Simulation summary

With PBEsol, we obtain for ordered InP<sub>0.25</sub>As<sub>0.25</sub>Sb<sub>0.5</sub> in No. 39 a total-energy difference E − E(ordered I-42m) of -14.09 meV atom⁻¹.

With LDA, we obtain for SnGa<sub>2</sub>MgN<sub>4</sub> in No. 25 (remark: doubtful: it includes the strain energy of another functional's geometry) a total-energy difference E − E(ordered I-42m) of 46.89 meV atom⁻¹.

Calculations on PdSn3P4 in Amm2 with vdW-DF2 (remark: doubtful: it includes the strain energy of another functional's geometry) yield a total-energy difference E − E(ordered I-42m) of 22.59 meV atom⁻¹.

Calculations on CdCu<sub>2</sub>GeSe<sub>4</sub> in No. 1 with r2SCAN yield a total-energy difference E − E(ordered I-42m) of 14.90 meV atom⁻¹.